First-principles data

[B2GP-PLYP-D3(BJ)//ωB97X-D3(BJ)] gas-phase dissociative ionization e⁻ + InH3(NMe3) → InH2(NMe3) + H⁺ + 2 e⁻ (remark: not checked against measurements): thermodynamic threshold (T = 0 K) = 16.69 eV
[ωB97M-V//ωB97X-D3(BJ)] the gas-phase dissociative ionization e⁻ + SiEtCl → SiEt⁺ + Cl + 2 e⁻ (remark: not checked against measurements): thermodynamic threshold (T = 0 K) = 11.22 eV
[ωB97M-V//ωB97X-D3(BJ)] reaction AlCl3(CO)(g) + e⁻ → AlCl3⁺(g) + CO(g) + 2e⁻ (remark: not checked against measurements): thermodynamic threshold (T = 0 K) = 11.85 eV
[ωB97M-V//ωB97X-D3(BJ)] the gas-phase ion-pair formation e⁻ + SnHBr2 → SnHBr⁺ + Br⁻ + e⁻ (remark: not checked against measurements): thermodynamic threshold (T = 0 K) = 7.57 eV
[PBE0-D3(BJ)//ωB97X-D3(BJ)] gas-phase DEA channel CF3CH2OCF2CHF2 + e⁻ → CHF2CF2OCH2⁻ + CF3, parent molecule: 1,1,2,2-tetrafluoroethyl 2,2,2-trifluoroethyl ether (remark: not checked against measurements): thermodynamic threshold (T = 0 K) = 2.98 eV
[ωB97M-V//ωB97X-D3(BJ)] dissociative electron ionisation of isolated CoCl(CO)3 (products: CoCl(CO)2, CO⁺, 2 e⁻) (remark: not checked against measurements; a ground state's spin is unsure): thermodynamic threshold (T = 0 K) = 15.03 eV
[CCSD(T)//ωB97X-D3(BJ)] gas-phase DI channel e⁻ + MnOCl2 → 2e⁻ + MnCl2⁺ + O (remark: not checked against measurements; some of this molecule's thresholds have a large triples correction; spin-contaminated): thermodynamic threshold (T = 0 K) = 13.25 eV
[ωB97M-V//ωB97X-D3(BJ)] gas-phase dissociative electron attachment e⁻ + GaMe2(OH2) → GaMe(OH2) + CH3⁻ (remark: not checked against measurements): thermodynamic threshold (T = 0 K) = 1.41 eV
[PBE0-D3(BJ)//ωB97X-D3(BJ)] RuI(CO)2⁻ + CO⁺ ion-pair channel of gas-phase RuI(CO)3 under electron impact (remark: not checked against measurements): thermodynamic threshold (T = 0 K) = 12.74 eV
[B2GP-PLYP-D3(BJ)//ωB97X-D3(BJ)] the gas-phase dissociative electron attachment e⁻ + c-C5HF7 → C5F7 (SMILES FC1=[C]C(F)(F)C(F)(F)C1(F)F) + H⁻, parent molecule: 1,3,3,4,4,5,5-heptafluorocyclopentene (remark: not checked against measurements): thermodynamic threshold (T = 0 K) = 4.56 eV
[ωB97M-V//ωB97X-D3(BJ)] gas-phase dissociative electron attachment e⁻ + PO(OMe)2 → PO(OMe) + OCH3⁻ (remark: not checked against measurements): thermodynamic threshold (T = 0 K) = 0.25 eV
[B2GP-PLYP-D3(BJ)//ωB97X-D3(BJ)] gas-phase dissociative electron attachment e⁻ + ZnMe(CH2tBu) → ZnMe⁻ + CH2tBu (remark: not checked against measurements): thermodynamic threshold (T = 0 K) = 2.21 eV